First-principles data

* Ca3LaNP2 [Immm]: MACE-MPA-0+D3(BJ) (machine-learned potential) Hill shear modulus 37.04 GPa, Hill-averaged Young's modulus 93.06 GPa, ν_VRH 0.256, longitudinal wave velocity of the polycrystalline aggregate 5.742 km s⁻¹, vt (polycrystal) 3.288 km s⁻¹, θD from the mean sound velocity 381.3 K
* CoGaGe [Pnma, no. 62]: MACE-MPA-0 (machine-learned potential) Hill shear modulus 55.73 GPa, Hill-averaged Young's modulus 144.0 GPa, ν_VRH 0.292, longitudinal wave velocity of the polycrystalline aggregate 5.019 km s⁻¹, vt (polycrystal) 2.719 km s⁻¹, θD from the mean sound velocity 368.1 K